First-principles data

formula  symmetry  system  method  calculated minimum vertical band gap [eV]
monoclinic ordered NaBiS1.5Te0.5  Cm  +1.6% axial strain in the [100] direction  GGA-PBE  1.278
rhombohedral BiAlO3  R3m  under biaxial strain of -3% in the (0001) plane  HSE06@PBE  3.951